First-principles data

Q: What does r²SCAN give for MgInN (P-3m1)?
A: The formation energy per atom is -0.40 eV atom⁻¹.

Task: estimate the rev-vdW-DF2 result for SiNBr (Pca21).
Answer: theoretical density 3.54 g cm⁻³ and energy above the convex hull of competing phases 8 meV atom⁻¹

Q: What does r²SCAN give for Fe3Al2Si (P-3m1) (remark: the magnetic order is undecided)?
A: The net magnetic moment μ is 0.00 μB per atom.

Task: estimate the r²SCAN result for TaOsIr (Cmmm).
Answer: bulk modulus B_0 328 GPa

Task: estimate the r2SCAN+rVV10 result for CaLuAgTe3 (Pnma).
Answer: formation energy per atom -1.30 eV atom⁻¹

Task: estimate the a test of r2SCAN+U's magnetic order (no splitting calculated) result for Cu3SiO4 (I-42m) (remark: not an altermagnet).
Answer: HSE06-calculated average altermagnetic (AM) splitting of opposite-spin bands 0.000 eV

Q: What does r2SCAN+rVV10 give for the (111) NaSrP surface (P4/nmm)?
A: The surface energy is 0.71 J m-2.

Task: estimate the r²SCAN result for Cd2SiO4 (I4/mmm).
Answer: formation energy per atom -1.82 eV atom⁻¹

Task: estimate the r2SCAN+U result for CaCoTeO5 (C2/c).
Answer: atomic volume 13.1 Å³ per atom

Task: estimate the r2SCAN+U+rVV10 result for CoSnO4 (Pbcn).
Answer: theoretical density 6.55 g cm⁻³ and energy above the convex hull of competing phases 100 meV atom⁻¹

Q: What does r2SCAN+U give for O1-cobalt dioxide (P-3m1)?
A: The shear elastic modulus is 35 GPa and the modulus of elasticity in tension is 86 GPa.

Task: estimate the HSE result for YOsO4 (P21/c).
Answer: theoretical E_g (direct) 2.26 eV, theoretical density 7.86 g cm⁻³ and energy above the convex hull of competing phases -31 meV atom⁻¹

Q: What does r2SCAN+rVV10 give for TiGeMoS4 (P3m1)?
A: The theoretical density is 4.35 g cm⁻³, the energy above the convex hull of competing phases is 147 meV atom⁻¹, the cohesive energy E_c is 4.83 eV atom⁻¹ and the total density of states (TDOS) at E_F is 0.27 per eV per atom.

Task: estimate the r2SCAN+U result for SrFeSiO4 (Pnma) (remark: the magnetic order is undecided).
Answer: net magnetic moment μ 0.00 μB per atom

Task: estimate the r²SCAN result for Zr2Ti6Mn6Fe9Be (R-3m).
Answer: theoretical density 6.54 g cm⁻³, cohesive energy E_c 4.52 eV atom⁻¹ and total density of states (TDOS) at E_F 0.452 per eV per atom

Q: What does PBEsol against the same mixture relaxed again give for Tl2RaGeTe4 (P-421c) (compare: mixture)?
A: The PBEsol energy relative to the mixture of competing phases is 1 meV atom⁻¹.

Task: estimate the r²SCAN result for TaNbOs8 (Pm).
Answer: formation energy per atom -0.08 eV atom⁻¹

Task: estimate the HSE result for KLaRe2O6 (Pmn21).
Answer: atomic volume 12.4 Å³ per atom

Q: What does r²SCAN give for Al4SiC2 (P3m1)?
A: The theoretical density is 2.83 g cm⁻³, the energy above the convex hull of competing phases is 91 meV atom⁻¹, the cohesive energy E_c is 4.96 eV atom⁻¹ and the total density of states (TDOS) at E_F is 0.18 per eV per atom.

Q: What does derived from VASP (r2SCAN) and from the RPA on formation and cohesion (on r2SCAN's orbitals) give for InF3 (indium(III) fluoride) (R-3c)?
A: The shift in formation energy E_f on going from DFT to RPA is 0.12 eV atom⁻¹.

Q: What does r²SCAN give for NaCaGd2Y3O5Br2Cl4 (Cm)?
A: The net magnetic moment μ is 0.00 μB per atom.

Q: What does HSEsol give for CsKNaSb (P-3m1)?
A: The atomic volume is 40.2 Å³ per atom.

Q: What does r2SCAN+rVV10 give for GeBPO5 (Pna21)?
A: The net magnetic moment μ is 0.00 μB per atom.

Q: What does r²SCAN give for the (115) YPd15Sn4 surface (P4/mmm)?
A: The surface energy is 1.31 J m-2.